DFT results

- N2O on an amorphous SiO2 surface with an Si-CH3 density of 4.1 nm⁻², coverage 0.69 per nm², intact: r2SCAN+rVV10 (remark: one small patch, and a learned potential made the glass) deformation energy of the surface 0.00 eV, adsorbate deformation energy 0.00 eV, interaction energy between the deformed adsorbate and the deformed surface -0.32 eV, nonlocal dispersion component of E_ads -0.19 eV, change in zero-point vibrational energy on adsorption 0.02 eV, top harmonic vibrational wavenumber of the adsorbate 2339 cm⁻¹
- W(CO)6 adsorbed on silicon (100)-(2×1) terminated with one Cl per dimer atom, coverage 0.85 per nm², intact: r2SCAN+rVV10 deformation energy of the surface 0.22 eV, adsorbate deformation energy 0.00 eV, interaction energy between the deformed adsorbate and the deformed surface -0.56 eV, nonlocal dispersion component of E_ads -0.50 eV